Computed values

When Cl on O's site next to Sc on Zr's site in monoclinic ZrO2 (space group P21/c) (charge -1, spin 1/2, on the O site with 3 Zr at a mean 2.09 Å, about C1 symmetry, nucleus: Zr with 7 O at 2.05 to 2.30 Å, 5.6 Å from the atom with the most spin) is calculated with r2SCAN on HSE06 geometries (remark: hardly checked against measurements for such a metal; much of the isotropic part may be the PAW potential's error; the isotropic part is numerically unsure by about 3 MHz; the orbital term is left out, and may be large; the isotropic part lacks core polarization; in a test radical the isotropic part was over 25% off the all-electron value), the isotropic hyperfine parameter a for zirconium-91 is -4.88 MHz.

When an O atom (neighbours In at 2.14 Å (which has 6 O), In at 2.14 Å (6 O), In at 2.16 Å (6 O), In at 2.26 Å (6 O)) in indium zinc oxide (amorphous, 2 In per 1 Zn) (quenched, defect-free, sample ID 8, 1 eV broadening applied, energy calibrant: measured ZnO peak) is calculated with r2SCAN with a full core hole (remark: such values missed their lab check; a learned potential made the glass), the E_onset (O K-edge, σ = 0.25 Mb) is 531.65 eV, the center of mass of the O K-edge XAS spectrum between 528 and 548 eV is 538.25 eV, the O K-edge XANES peak energy (peak 1 of 2) is 533.4 eV and the position of the 2nd of 2 oxygen K-edge absorption peaks is 539.0 eV.

We ran optB88-vdW//rev-vdW-DF2 on the bond scission step SiCl2* → SiCl* + Cl* on the Co/Si-terminated (100) facet of CoSi at an initial coverage of 10.2 O* per nm² (slab area 1.17 × 10⁻¹⁴ cm² per cell) (remark: the same calculation in rev-vdW-DF2 missed its lab check on clean surfaces' barriers; the saddle has no imaginary mode on a rigid slab; the surface itself rearranges; counts from the reactant's rearranged layer; may include a further rebuilding of the surface; any barrier to entering the layer is left out; the top lies below the separated reactants or products) and found that its transition-state level on the energy profile, with the gas-phase reactant as zero is -2.28 eV.

When the band of the bend of OH bonded to Si (the lower in wavenumber of 2 such; one mode per cell) at the reacting site after the step O-HfI3* + H2S → O-HfI2(SH)* + HI (earlier: HfI4 binds at O-H and loses I as HI) on SiO2(101) (α-cristobalite, 4.9 single silanols/nm²) (computational cell 1.6 nm² in area) is calculated with DFT-PBEsol (remark: such values missed their lab check in r2SCAN+rVV10; the product may have lower forms), the harm. freq. is 867 cm^-1.

We ran transition-state theory with Eckart tunneling on PBE0-D3(BJ)//ωB97X-D3(BJ) on the gas-phase silylation Sc(Me-amd)3 + SiH4 → Sc(Me-amd)2(SiH3) + HMe-amd (HMe-amd: N,N'-dimethylacetamidine, Me-amd: N,N'-dimethylacetamidinate) (remark: not checked against measurements) and found that its log10 of the high-pressure-limit rate constant (cm³ molecule⁻¹ s⁻¹) at 100 °C is -27.4, its log10 of the high-pressure-limit rate constant (cm³ molecule⁻¹ s⁻¹) at 200 °C is -23.0, its log10 of the high-pressure-limit rate constant (cm³ molecule⁻¹ s⁻¹) at 300 °C is -21.0 and its log10 of the high-pressure-limit rate constant (cm³ molecule⁻¹ s⁻¹) at 400 °C is -19.7.

We ran rev-vdW-DF2 on cyclo[CCHCH(O)CHCH]* + O* → cyclo[CCCHCH(O)CH]* + OH* on Ir(100) and found that its transition-state C–H bond length for the bond being broken is 1.39 Å, its H-O bond length in the transition state (forming bond) is 1.43 Å, its abs(ν_imag) at the TS, rigid slab is 1589 cm^-1, its transition-state net Bader charge of the adsorbate is -1.49 e and its change in forward activation energy on including zero-point energy is -0.14 eV.

When Pt/Al(111) (single adatom, 1.5% biaxial compression) is calculated with DFT-PBEsol (remark: the same calculation in r2SCAN+rVV10 missed its lab check on metal adatoms), the adsorption energy referenced to the isolated gas-phase atom (negative if bound) is -6.675 eV.

We ran RPBE on the Pd monomer at an A step (square microfacet) on Ag(111) and found that its E_step − E_terrace (adatom at the lower step edge) is -0.626 eV.

When the protolytic elimination of HI from Hf(OH)2I2 + H2O to form Hf(OH)3I in the gas phase is calculated with ωB97X-D3(BJ), the length of the first reactant's hafnium–iodine bond undergoing reaction is 2.69 Å, the Mayer bond order of the reacting Hf-I bond in the first reactant is 1.07, the first reactant's Hirshfeld charge on hafnium is 0.66 e, the r(H-O) for the reacting bond of reactant 2 is 0.96 Å and the H–O Mayer bond order in the second reactant (reacting bond) is 1.00.

We ran DFT (r2SCAN) on HfO2:Gd (Pca2₁, 12.5% cation-site substitution, 3.12% of O sites vacant for charge balance) ((111) film under 0% biaxial strain, one quasirandom Hf28Gd4O62 supercell, lowest of the unconstrained polarization-reversal paths found, 32 f.u. reversed) (remark: not checked against measurements) and found that its transition-state energy for polarization switching, relative to the initial polar state is 41.3 meV per formula unit.

When the recoil ejection of O from the surface of bare tetragonal SrTiO3(001), SrO-ended (kick along the outward normal to the O atom, which has 1 O-Ti and 4 O-Sr bonds to the surface and is outermost, 1.21 nm² cell at 0 K) is calculated with DFT (r2SCAN) (remark: not checked against measurements), the energy cost of removing a neutral oxygen atom with all atomic positions fixed is 8.69 eV.

When an O atom (bonded to 1 In and 2 Ga; 2.32 Å from the defect) at interstitial H (charge +1; as a hydroxyl; nearest metals Ga at 2.3 Å, Ga at 2.6 Å, In at 2.7 Å, Zn at 3.0 Å and Ga at 3.2 Å) in amorphous phase of In-Ga-Zn-O with 1:4:1 cation stoichiometry is calculated with DFT (r2SCAN) (remark: not checked against measurements; a learned potential made the glass; without the cell's charged background, about 0.2 eV higher per unit of positive charge; with the core hole its sign may differ), the O 1s binding energy shift without final-state effects, relative to the O average in the defect-free film is 0.17 eV and the O 1s BE shift (initial state only, same atom, defective minus pristine) is 0.27 eV.